- Au1 V5 (space group Cmmm, No. 65): r²SCAN ρ 8.89 g/cm³, cohesive energy Ec 4.52 eV per atom, electronic DOS g(EF) 0.78 per eV per atom
- Ge3 Ta1 Ti4 (space group I4/mcm, No. 140): r²SCAN ρ 7.60 g/cm³, energy above the convex hull of competing phases 23 meV/atom, cohesive energy Ec 5.45 eV per atom, electronic DOS g(EF) 0.67 per eV per atom
- Al24 B7 Co1 N32 (space group P1, No. 1): PBE0 ρ 3.30 g/cm³, energy above the convex hull of competing phases 214 meV/atom
- Ge1 Tb1 Zn1 (space group P6₃/mmc, No. 194): r²SCAN+rVV10 ρ 8.27 g/cm³, energy above the convex hull of competing phases -72 meV/atom, electronic DOS g(EF) 0.17 per eV per atom
- YMnIr (space group Pnma): r²SCAN+rVV10 ρ 9.73 g/cm³, energy above the convex hull of competing phases -59 meV/atom, cohesive energy Ec 5.83 eV per atom, electronic DOS g(EF) 0.43 per eV per atom
- Hg3 Mg1 Se4 (space group P4̄3m, No. 215): r²SCAN+rVV10 ρ 6.93 g/cm³, energy above the convex hull of competing phases 35 meV/atom, cohesive energy Ec 2.36 eV per atom
- Nb1 Ta1 Ti2 (space group Fm3̄m, No. 225): r²SCAN ρ 8.64 g/cm³, energy above the convex hull of competing phases 102 meV/atom, cohesive energy Ec 5.81 eV per atom, electronic DOS g(EF) 1.17 per eV per atom
- Bi1 Mo1 O4 (space group P1̄, No. 2), spin-restricted: r²SCAN ρ 7.70 g/cm³, cohesive energy Ec 4.95 eV per atom, electronic DOS g(EF) 0.188 per eV per atom
- Ga1 Ru3 (space group P4/mmm, No. 123): r²SCAN ρ 11.43 g/cm³, energy above the convex hull of competing phases 117 meV/atom, cohesive energy Ec 5.47 eV per atom, electronic DOS g(EF) 0.70 per eV per atom
- Ni2Rh13 (space group P-1): r²SCAN ρ 12.03 g/cm³, energy above the convex hull of competing phases 24 meV/atom, cohesive energy Ec 5.31 eV per atom, electronic DOS g(EF) 1.26 per eV per atom
- monoclinic FePO4 (space group P21/c): r²SCAN+U ρ 3.01 g/cm³, energy above the convex hull of competing phases 11 meV/atom; vs measured: density = 3.049 g/cm³ (γ, crystal structure)
- In5 Pd2 Sc4 (space group P2/m, No. 10): r²SCAN ρ 6.84 g/cm³, energy above the convex hull of competing phases 32 meV/atom, cohesive energy Ec 3.96 eV per atom, electronic DOS g(EF) 0.58 per eV per atom
- Gd2 O6 W1 (space group P2₁2₁2₁, No. 19): r²SCAN ρ 8.15 g/cm³, energy above the convex hull of competing phases 8 meV/atom, cohesive energy Ec 6.91 eV per atom
- BaPdBi (space group Pnma): PBEsol ρ 9.11 g/cm³, energy above the convex hull of competing phases 9 meV/atom, electronic DOS g(EF) 0.81 per eV per atom
- Hf7 N8 W1 (space group Fm3̄m, No. 225): r²SCAN+rVV10 ρ 14.17 g/cm³, energy above the convex hull of competing phases 128 meV/atom, cohesive energy Ec 7.58 eV per atom, electronic DOS g(EF) 0.28 per eV per atom
- Sm1 Tl2 (space group Cmmm, No. 65): r²SCAN ρ 11.22 g/cm³, energy above the convex hull of competing phases 19 meV/atom, electronic DOS g(EF) 0.52 per eV per atom